Calculated properties

Ti4ZrN5 (I4/m), P substituting for N (next to 5 Ti and 1 Zr), 1 in every 15 substituted by rSCAN -> density of states within about 0.4 eV of the Fermi level 0.423 states/eV per atom
Zn2HgS3 (Pmm2), neutral Zn vacancy (site 1 of 3), 48-atom supercell, elemental reference states by DFT (PBEsol) -> defect formation energy 3.46 eV
Ag2CaSrAs2 (P-3m1), (11-20)-oriented surface, film thickness 6.7 Å by r2SCAN+rVV10 -> ionization potential 4.12 eV
Ni2Co3Fe (C2/m), (110)-oriented surface, film thickness 9.6 Å by DFT (r2SCAN) -> density of states within about 0.2 eV of the Fermi level 0.825 states/eV per atom, spin polarisation near the Fermi level -67.32 %, largest spin moment on one atom 3.039 μB